{"compound": "[In(NH₃)₅(H₂O)]3+ in water", "system": "singlet state, octahedral geometry", "method": "B3LYP-D4/C-PCM with no outer waters", "O-H bond length of the most positive H [Å]": 0.972, "zero-point energy [kJ/mol]": 567.4, "coordination number of In": 6}
{"compound": "[Ru(NO₃)(OH)(H₂O)₄]⁺ in aqueous solution", "system": "octahedral, doublet, ligand bound by 1 O; ligand, in any protonation state: nitrate", "method": "B3LYP-D4/C-PCM with no outer waters", "remark": "a structure keeps a stray imaginary mode", "O-H bond length of the most positive H [Å]": 0.974, "zero-point energy [kJ/mol]": 348.4, "coordination number of Ru": 6}
{"compound": "MoCl(OH)₄(H₂O)⁻ (aq)", "system": "distorted octahedral, triplet", "method": "B3LYP-D4/C-PCM with no outer waters", "O-H bond length of the most positive H [Å]": 0.971, "zero-point energy [kJ/mol]": 203.3, "coordination number of Mo": 6}
{"compound": "[Ru(NH₃)₄(OH)(H₂O)]⁺ in aqueous solution", "system": "singlet state, octahedral geometry", "method": "B3LYP-D4/C-PCM with no outer waters", "O-H bond length of the most positive H [Å]": 0.970, "zero-point energy [kJ/mol]": 505.5, "coordination number of Ru": 6}
{"compound": "[Co(C₃H₄N₂)₂(H₂O)₄]2+ cation in aqueous media", "system": "octahedral, quartet, ligand bound by 2 ring N, protonated at ring N ×2; ligand, in any protonation state: imidazole", "method": "B3LYP-D4/C-PCM with no outer waters", "O-H bond length of the most positive H [Å]": 0.971, "zero-point energy [kJ/mol]": 639.4, "coordination number of Co": 6}
{"compound": "[Hf(C₆H₆O₇)(H₂O)₅]2+ cation in aqueous media", "system": "dodecahedral, singlet, ligand bound by 1 alcohol OH and 2 carboxyl O, protonated at carboxyl O and coordinated alcohol O; ligand, in any protonation state: citrate", "method": "B3LYP-D4/C-PCM with no outer waters", "O-H bond length of the most positive H [Å]": 0.971, "zero-point energy [kJ/mol]": 670.2, "coordination number of Hf": 8}
{"compound": "[In(C₃H₇NO₂)(OH)(H₂O)₄]2+ cation in aqueous media", "system": "octahedral, singlet, ligand bound by 1 carboxyl O, protonated at amine N; ligand, in any protonation state: β-alaninate", "method": "B3LYP-D4/C-PCM with no outer waters", "O-H bond length of the most positive H [Å]": 0.973, "zero-point energy [kJ/mol]": 587.0, "coordination number of In": 6}
{"compound": "[MoO(H₂O)₅]2+ cation in aqueous media", "system": "singlet with a distorted octahedral ligand arrangement", "method": "B3LYP-D4/C-PCM with no outer waters", "O-H bond length of the most positive H [Å]": 0.973, "zero-point energy [kJ/mol]": 335.9, "coordination number of Mo": 6}
{"compound": "HfCl₂(OH)₄²⁻ (aq)", "system": "singlet state, octahedral geometry", "method": "B3LYP-D4/C-PCM with no outer waters", "O-H bond length of the most positive H [Å]": 0.967, "zero-point energy [kJ/mol]": 131.5, "coordination number of Hf": 6}
{"compound": "[Zn(NO₃)(H₂O)₅]⁺ in aqueous solution", "system": "octahedral, singlet, ligand bound by 1 O; ligand, in any protonation state: nitrate", "method": "B3LYP-D4/C-PCM with no outer waters", "O-H bond length of the most positive H [Å]": 0.971, "zero-point energy [kJ/mol]": 364.2, "coordination number of Zn": 6}
{"compound": "[Sb(C₆H₆O₇)(OH)] in water", "system": "distorted seesaw, singlet, ligand bound by 1 alcohol O and 2 carboxyl O, protonated at carboxyl O ×2; ligand, in any protonation state: citrate", "method": "B3LYP-D4/C-PCM with no outer waters", "O-H bond length of the most positive H [Å]": 0.977, "zero-point energy [kJ/mol]": 375.6, "coordination number of Sb": 4}
{"compound": "SiF₃(OH)₃²⁻ (aq)", "system": "singlet state, octahedral geometry", "method": "B3LYP-D4/C-PCM with no outer waters", "O-H bond length of the most positive H [Å]": 0.966, "zero-point energy [kJ/mol]": 128.2, "coordination number of Si": 6}
{"compound": "aqueous [CuF2(OH)(H2O)]⁻", "system": "square planar, doublet", "method": "B3LYP-D4/C-PCM with no outer waters", "O-H bond length of the most positive H [Å]": 0.972, "zero-point energy [kJ/mol]": 105.3, "coordination number of Cu": 4}
{"compound": "[Fe(C₄H₃O₆)(H₂O)₃] in water", "system": "octahedral, sextet, ligand bound by 1 alcohol O and 2 carboxyl O, protonated at alcohol O; ligand, in any protonation state: L-tartrate", "method": "B3LYP-D4/C-PCM with no outer waters", "O-H bond length of the most positive H [Å]": 0.972, "zero-point energy [kJ/mol]": 404.0, "coordination number of Fe": 6}
{"compound": "[SnF₂(H₂O)] in water", "system": "distorted trigonal pyramidal, singlet", "method": "B3LYP-D4/C-PCM with no outer waters", "O-H bond length of the most positive H [Å]": 0.974, "zero-point energy [kJ/mol]": 70.2, "coordination number of Sn": 3}
{"compound": "[NbOF₂(OH)(H₂O)₂] in water", "system": "singlet with a distorted octahedral ligand arrangement", "method": "B3LYP-D4/C-PCM with no outer waters", "O-H bond length of the most positive H [Å]": 0.972, "zero-point energy [kJ/mol]": 179.4, "coordination number of Nb": 6}